Computed values

1. ordered ZnS₀.₂₅Se₀.₂₅Te₀.₅ (Cm), [010] axis strained uniaxially by +3%: DFT (r2SCAN) strain energy 4.935 meV atom⁻¹, axial stress under uniaxial loading (tensile positive) 2.090 GPa
2. cubic antiperovskite Mg₃NAs, under 2.5 GPa pressure: DFT (PBEsol) lowest zone-centre optic mode frequency (negative when imaginary) 152.1 cm^-1
3. InGaAlP3 (C2221): DD-PBE0+SOC calculated minimum direct band gap 2.238 eV
4. Ag2 Cd1 Se1 Si1 Te3 (Cm), -3.6% (100) biaxial strain: DFT (r2SCAN) volume per atom 28.8 Å³ per atom
5. SrBiAgSe3 (Cmcm): r2SCAN+D3(BJ) volume per atom 25.9 Å³ per atom
6. B1 Ba1 K1 O3 (C2/m): DFT (r2SCAN) heat of formation -2.69 eV atom⁻¹
7. B2 Cl2 O3 Sn1 (P31m): DFT (r2SCAN) conduction-band effective mass 0.72 mₑ
8. Ag1 Pd2 Sc1 (P4/mmm): TM electronic DOS in a window of about ±0.2 eV centered on the Fermi energy 0.304 states/eV per atom, ⟨vF⟩ 2.748 10⁵ m/s
9. Cu4 Mg1 Ti1 (Cmmm), same cell size and shape as MgTiAu₄: DFT (PBEsol) electronic DOS in a window of about ±0.2 eV centered on the Fermi energy 0.569 states/eV per atom
10. Ag1 Lu1 S1 Se1 (R3̄m), -3% (112̄0) biaxial strain: PET-MAD-S 1.6 (machine-learned potential) strain energy 7.378 meV atom⁻¹, average in-plane stress (tensile positive) -1.718 GPa
11. RbK2ScBr6 (R3): DFT (PBEsol) (remark: doubtful) conduction-band effective mass 3.97 mₑ
12. Mg1 Pd2 Sc1 Y1 (I4̄m2): DFT (r2SCAN) lowest zone-centre optic mode frequency (negative when imaginary) 76.12 cm^-1